DFT results

* Ag$_{3}$SbTe$_{4}$ in C2/m: MS0 V/N 25.9 Å3/atom
* Li$_{2}$SnI$_{6}$ in R$\bar{3}$: LDA C13 11.93 GPa, C33 32.37 GPa, C44 8.73 GPa, ν (Hill average) 0.274
* ZnMoN$_{2}$ in P6$_{3}$/mmc, +1% biaxial strain in the (0001) plane, other dimensions held: r²SCAN E(ε) − E(0) 4.358 meV per atom, average in-plane stress (tensile positive) 7.083 GPa
* BeGaAlSe$_{4}$ in I$\bar{4}$, -1.6% biaxial strain in the (001) plane: HSE06+BSE 589 nm refractive index with excitonic contributions included 2.777